{"compound": "a bilayer of H-MoSTe (S-Mo-Te from the bottom) on H-MoSTe (Te-Mo-S from the bottom) in AbA CbC stacking", "system": "sites lettered from the bottom, anions in capitals", "method": "rev-vdW-DF2", "remark": "not checked against measurements", "interlayer shear mode of rigid layers [cm-1]": 19.9, "interlayer breathing mode of rigid layers [cm-1]": 29.4}